First-principles data

formula; symmetry; method; softest optical mode frequency at q = 0 (negative if unstable) [cm⁻¹]
MoNbS4; P-6m2, No. 187; r²SCAN+D3(BJ)-ATM; 26.10